Calculated properties

We ran r²SCAN on the (110) surface of ScCu2 (I4/mmm) and found that its surface energy γ is 1.41 J m⁻². When the Lu2CoRu3(0001) surface (R-3m) is calculated with r²SCAN, the surface energy γ is 2.09 J m⁻². We ran r2SCAN+rVV10 on the ZnAlSbTe(01-15) surface (R3m) (remark: may be polar) and found that its surface energy γ is 0.79 J m⁻². When the (121) surface of TaW4 (I4/m) is calculated with r²SCAN, the surface energy γ is 3.40 J m⁻². When the (110) surface of Al4GeSb2Se (I-42m) is calculated with r2SCAN+rVV10, the surface energy γ is 0.77 J m⁻². When the Cs16Hg7ZnI8Br24(001) surface (Cm) is calculated with r²SCAN, the surface energy γ is 0.07 J m⁻². We ran r²SCAN on the (10-12) surface of tantalum(III) nitride (TaN) (P6_3/mmc) and found that its surface energy γ is 1.74 J m⁻². We ran r²SCAN on the kesterite-type copper magnesium tin selenide(110) surface and found that its surface energy γ is 0.75 J m⁻². We ran r²SCAN on the Hf3Ru3GeSb2(11-21) surface (P-62m) and found that its surface energy γ is 1.35 J m⁻². When the Nb3Mo2Ru(116) surface (P4/mmm) is calculated with r²SCAN, the surface energy γ is 2.88 J m⁻². We ran r2SCAN+rVV10 on the Ba19Ga9N9(100) surface (C2/m) and found that its surface energy γ is 0.54 J m⁻². When the CaAl5(11-20) surface (P6/mmm) is calculated with r2SCAN+rVV10, the surface energy γ is 1.06 J m⁻². We ran r2SCAN+rVV10 on the (331) surface of RbYBr4 (C2/c) and found that its surface energy γ is 0.15 J m⁻². When the MoZn5(103) surface (Immm) is calculated with r²SCAN, the surface energy γ is 1.50 J m⁻². When the Li2BaAu3(110) surface (Cmcm) is calculated with r2SCAN+rVV10, the surface energy γ is 0.73 J m⁻². When the (110) surface of La4B2N5 (C2/m) is calculated with r²SCAN, the surface energy γ is 1.08 J m⁻². We ran r2SCAN+rVV10 on the Bi4MgTe7(10-14) surface (P-3m1) and found that its surface energy γ is 0.45 J m⁻². When the CaMg8Be7Te16(112) surface (I-4) is calculated with r²SCAN, the surface energy γ is 0.53 J m⁻². When the (013) surface of ZrCoNi (Imma) is calculated with r²SCAN, the surface energy γ is 2.23 J m⁻². We ran r²SCAN on the (123) surface of PtBe8Ge7As16 (I-4) and found that its surface energy γ is 1.01 J m⁻². We ran r²SCAN on the Sc3AsTe3(310) surface (I4_132) and found that its surface energy γ is 0.49 J m⁻². When the Sc3Pd2Hg3(11-21) surface (P-62m) is calculated with r²SCAN, the surface energy γ is 1.12 J m⁻². When the Mg7In8CrF40(01-1) surface (P-1) is calculated with r²SCAN, the surface energy γ is 0.46 J m⁻². When the BaHf4Se8(0001) surface (R-3m) is calculated with r2SCAN+rVV10, the surface energy γ is 0.39 J m⁻². When the Ca32Ti7WN32(1-10) surface (P1) is calculated with r²SCAN (remark: may be polar), the surface energy γ is 0.92 J m⁻². We ran r²SCAN on the (10-13) surface of LaCu5Sn (P63/mmc) and found that its surface energy γ is 1.32 J m⁻². When the CaNiIn4(010) surface (Cmcm) (spin-paired calculation) is calculated with r2SCAN+rVV10, the surface energy γ is 1.00 J m⁻². When the RhSbSe(210) surface (P2_13) is calculated with r2SCAN+rVV10, the surface energy γ is 1.49 J m⁻². When the K4UO5(001) surface (P-1) is calculated with r²SCAN, the surface energy γ is 0.45 J m⁻². When the (100) surface of HgRh2S4 (Fd-3m) is calculated with r²SCAN (remark: may be polar), the surface energy γ is 0.89 J m⁻². We ran r²SCAN on the (111) surface of GaSb(BO3)2 (C2) and found that its surface energy γ is 0.84 J m⁻². We ran r²SCAN on the (10-12) surface of hafnium(III) nitride (HfN) (P6_3/mmc) and found that its surface energy γ is 2.07 J m⁻².